With r²SCAN, we obtain for EuRh3C (space group Pm-3m) (remark: metallic, and in good metals electrons carry most of the heat) a bulk/shear modulus ratio of 2.86, a v_l of 5.13 km/s, a transverse sound velocity of 2.50 km/s, a Debye-averaged speed of sound of 2.81 km/s, a Debye temperature of 342 K and a minimum lattice thermal conductivity κ_min of 0.94 W/m·K.

With r²SCAN, we obtain for ordered MgIn0.25Ga3.75 (space group P4/mmm) a PDOS(E_F) of indium 5s orbitals per eV per atom of In of 0.11, a PDOS(E_F) of indium 5p orbitals per eV per atom of In of 0.19, a PDOS(E_F) of gallium 4s orbitals per eV per atom of Ga of 0.10 and a PDOS(E_F) of gallium 4p orbitals per eV per atom of Ga of 0.26.

Calculations on Co1 Mo1 Pt1 V1 (space group Pmmm) with r²SCAN yield a V 3d electron count per atom (filled states) of 3.9, a DOS-weighted average of E − E_F over occupied V 3d states of -2.04 eV, a Mo 4d electron count per atom (filled states) of 5.4, a DOS-weighted average of E − E_F over occupied Mo 4d states of -2.76 eV, a Co 3d electron count per atom (filled states) of 7.8 and a DOS-weighted average of E − E_F over occupied Co 3d states of -2.16 eV.

With r²SCAN+rVV10, we obtain for In5GaCl8 (space group F-43m) an In 5s electron count per atom (filled states) of 1.9, a DOS-weighted average of E − E_VBM over occupied In 5s states of -2.06 eV, an In 5p electron count per atom (filled states) of 0.8, a Ga 4s electron count per atom (filled states) of 0.9, a DOS-weighted average of E − E_VBM over occupied Ga 4s states of -9.44 eV and a Ga 4p electron count per atom (filled states) of 1.5.